sapphire (Al2O3), nearest-neighbor Si_{Al}–V_{O} pair, charge -2, spin 1/2, about C1 symmetry, nucleus: Al with 5 O at 1.88 to 2.06 Å, 2.29 Å from the atom with the most spin / DFT-HSE06 (remark: the isotropic part lacks core polarization) / ²⁷Al isotropic hyperfine coupling constant: 23.1 MHz / axial hyperfine coupling constant b of ²⁷Al with A∥ = a + 2b: 3.71 MHz
AlN, point defect P_{N}, charge +3, spin 1/2, about C1 symmetry, nucleus: Al with 4 N at 1.87 to 1.91 Å, 4.98 Å from the atom with the most spin / r²SCAN on HSE06 geometries (remark: a lower, rearranged state exists; the isotropic part lacks core polarization) / ²⁷Al isotropic hyperfine coupling constant: 9.57 MHz / axial hyperfine coupling constant b of ²⁷Al with A∥ = a + 2b: 2.10 MHz